Simulation summary

* W2C [P-31m, trigonal], substitutional gallium on the tungsten site (Ga(W)): DFT-r2SCAN Bader charge of Ga 0.77 e, magnetic moment of Ga 0 μB, relaxation volume 0.2 Å³, shortest Ga-C distance 2.17 Å, shortest Ga-W distance 2.66 Å
* GaP, substitutional zinc on the gallium site adjacent to a phosphorus vacancy defect (Zn(Ga)–Vac(P)), in the q = 0 charge state: DFT-r2SCAN (remark: the vacancy's electrons may be shared out unevenly) Bader charge of Ga (mean over 2 atoms 2.8 Å from the defect's centre) 0.52 e, Bader charge of P (mean over 3 atoms 2.9 Å from the defect's centre) -0.81 e, Bader charge of Ga (one atom 3.3 Å from the defect's centre) 0.70 e, Bader charge of P (mean over 2 atoms 3.9 Å from the defect's centre) -0.78 e, Bader charge of P (mean over 2 atoms 4.0 Å from the defect's centre) -0.79 e, Bader charge of P (mean over 2 atoms 4.1 Å from the defect's centre) -0.78 e
* GaAs, substitutional magnesium on the gallium site adjacent to substitutional silicon on the gallium site (Mg(Ga)–Si(Ga)), in the q = 0 charge state: DFT-r2SCAN Bader charge of Ga (mean over 2 atoms 5.3 Å from the defect's centre) 0.67 e, Bader charge of Ga (one atom 6.0 Å from the defect's centre) 0.66 e
* an extra Ga atom in amorphous MoN, relaxed from the largest voids, mean over sites: DFT-r2SCAN (remark: a learned potential made the glass) Bader charge of Ga (at the easiest hop's saddle) 0.98 e, Bader volume of Ga (at the easiest hop's saddle) 11.3 Å³, magnetic moment of Ga (at the easiest hop's saddle) 0 μB, distance from Ga to its nearest atom (at the easiest hop's saddle) 1.95 Å
* TaSi2 [P6222], Ga on Ta's site: DFT-r2SCAN Bader charge of Ga 0.33 e, magnetic moment of Ga 0 μB, relaxation volume 2.5 Å³, shortest Ga-Si distance 2.53 Å, shortest Ga-Ta distance 2.91 Å
* GaSb, gallium on the antimony site (Ga(Sb)), in the q = -2 charge state: DFT-r2SCAN Bader charge of Ga (one atom 0.0 Å from the defect's centre) 0.02 e, Bader charge of Ga (mean over 4 atoms 2.4 Å from the defect's centre) 0.22 e, Bader charge of Sb (mean over 11 atoms 4.3 Å from the defect's centre) -0.33 e
* bare GaN(10-10) surface, surface Ga atom (bonded to H and 3 N; 0.1 Å below the adsorbate-free surface's top heavy atom) beside reacted B2H6 (rearranged), adsorbed at an areal density of 1.01/nm²: r2SCAN on r2SCAN+rVV10 geometries (remark: other products may be lower) Bader charge of Ga (ground state) 1.59 e, Bader charge of Ga (with the core hole, counting its charge) 1.89 e
* amorphous Pd80Si20 with one added Ga atom, starting positions at the largest voids, after relaxation, mean over sites: DFT-r2SCAN (remark: a learned potential made the glass) Bader charge of Ga (at rest) 0.68 e, Bader volume of Ga (at rest) 11.3 Å³, magnetic moment of Ga (at rest) 0 μB, distance from Ga to its nearest atom (at rest) 2.45 Å
* TiC [Fm-3m, cubic], substitutional gallium on the titanium site (Ga(Ti)): DFT-r2SCAN Bader charge of Ga 1.48 e, magnetic moment of Ga 0 μB, shortest Ga-C distance 2.20 Å
* β-Ga2O3 [C2/m], Hg on Ga's site, charge -1, on the Ga site with 6 O at 1.94 to 2.07 Å, atom: Ga with 6 O at 1.90 to 2.06 Å, 3.1 Å from the defect: DFT-r2SCAN Bader charge of Ga (ground state) 2.00 e, change in the Bader charge of Ga (from the perfect crystal) 0.00 e
* α-cristobalite SiO2(101) slab with single (Q3) silanols at a coverage of 4.9 nm⁻², Ga atom (bonded to 2 C and Cl, and to O of the surface) of intact adsorbed GaMe2Cl, adsorbed at an areal density of 0.61/nm²: r2SCAN on r2SCAN+rVV10 geometries Bader charge of Ga (ground state) 1.40 e, Bader charge of Ga (with the core hole, counting its charge) 1.69 e, adsorbate's gain of Bader electrons with the core hole (which overstates the charge transfer) 0.12
* hydroxylated α-Al2O3(0001) surface with 15.3 bridging OH groups per nm², Ga atom (in CH3Ga; bonded to C, and to 3 O of the surface) of the adsorbed product of the step O-H* + O-GaMe2* → (O)2GaMe* + CH4 (earlier: GaMe3 binds at O-H and loses Me as CH4), adsorbed at an areal density of 0.73/nm²: r2SCAN on r2SCAN+rVV10 geometries (remark: the product may have lower forms) Bader charge of Ga (ground state) 1.71 e, Bader charge of Ga (with the core hole, counting its charge) 2.08 e, adsorbate's gain of Bader electrons with the core hole (which overstates the charge transfer) 0.38
* ZrB2 [P6/mmm, hexagonal], substitutional gallium on the boron site (Ga(B)): DFT-r2SCAN Bader charge of Ga -0.53 e, magnetic moment of Ga 0 μB, relaxation volume 10.9 Å³, shortest Ga-B distance 2.01 Å
* amorphous Y2O3 with one added Ga atom, charge: +3, configurational average over supercells: DFT-r2SCAN (remark: a learned potential made the glass) Bader charge of Ga (at the start of migration) 1.92 e, net spin moment (at the start of migration) 0.0 μB, distance from Ga to its nearest atom (at the start of migration) 1.90 Å, strain energy of the glass (at the start of migration) 6.17 eV